Simulation summary

r2SCAN predicts that Y8InAl2 (Immm) has a partial DOS of Y 4d states at EF per eV and Y atom of 0.81, a partial DOS of In 5s states at EF per eV and In atom of 0.014, a partial DOS of In 5p states at EF per eV and In atom of 0.31 and a partial DOS of Al 3p states at EF per eV and Al atom of 0.27.